Computed values

crystal & case & functional & remark & standard deviation over atoms of the initial-state O 1s shift [eV] \\
\hline
HfO₂/SiO₂ on a (110)-oriented silicon substrate & mean line of the regular O atoms inside the amorphous SiO2 on the channel's lower face in a stack & PBEsol on HSE06 geometries & one small model of the interface & 0.20 \\